HISS predicts that O vacancy with added S near the amorphous Al2O3/amorphous InGaZnO4 interface (0.7 Å into the amorphous InGaZnO4 from interface 2) (remark: one site in one model; a lower structure may be missing; the passivant doesn't stay bonded at the defect; includes a wider rearrangement of the stack; an unsure charge correction; its depth differs with its charge; not checked against measurements) has an energy of the passivation reaction exchanging atoms with orthorhombic S8 (negative if exothermic), Fermi energy at mid-gap of amorphous InGaZnO4 of -5.09 eV and a passivation reaction energy ΔE (reactant H2S, product H2, negative if exothermic), E_F at amorphous InGaZnO4 midgap of -4.60 eV.

DFT-r2SCAN gives a Si dangling bond (backed by two O and one Si) with added S near the interface of SiO2 on Si(110) (1.4 Å into the amorphous SiO2 from interface 1) (remark: one site in one model; the site was built around H, so may be tight; a lower structure may be missing; the passivant also bonds to other atoms; not checked against measurements) a passivation reaction energy (negative if exothermic) exchanging atoms with orthorhombic S8 (Fermi level at mid-gap of Si) of -1.14 eV and a passivation reaction energy (negative if exothermic) from H2S, releasing H2, Fermi level at mid-gap of Si of -0.85 eV.

DFT-HSE06 predicts that an O vacancy with added S near the interface of amorphous HfO2 on amorphous In2O3 (5.4 Å into the amorphous HfO2 from interface 1) (remark: one site in one model; a nearby site is lower; a lower state of another sort isn't counted; a lower structure may be missing; the defect moves or rebonds away from this site; includes a wider rearrangement of the stack; an unsure charge correction; its depth differs with its charge; not checked against measurements) has an energy of the passivation reaction exchanging atoms with orthorhombic S8 (negative if exothermic), Fermi energy at mid-gap of amorphous In2O3 of -4.97 eV and a passivation reaction energy ΔE (reactant H2S, product H2, negative if exothermic), E_F at amorphous In2O3 midgap of -4.54 eV.